Computed values

Formula	Space group	System	Method	Remark	Result
K3VO4	I-42m	(101) surface	the study of adsorption in HSE06 (starting from r²SCAN's structures)	-	E<sub>ad</sub> of H using HSE06 0.53 eV
Ag<sub>2</sub>HgGeTe<sub>3</sub>S	#8	-	a search for surface states (r²SCAN+rVV10)	may differ on a face or cut of like energy; a learned potential puts a cut that couldn't be used 0.10 J/m² lower; a narrow gap among heavy atoms, without spin-orbit coupling	calculated extent of unoccupied surface states into the band gap 0.00 eV; calculated extent of occupied surface states into the band gap 0.00 eV; calculated energy range of the band gap covered by surface states 0.00 eV
Tl<sub>2</sub>PbBi	#99	-	PBEsol	-	calculated bandgap 0.0 eV
HgCdTeSe	#160	phosphorus in an interstitial position	r²SCAN+rVV10	-	binding energy of an extra phosphorus atom to the host lattice -1.99 eV; change in cell volume induced by one extra phosphorus atom 13.8 Å³; difference in total cell magnetic moment (with minus without one interstitial P atom) 1 Bohr magnetons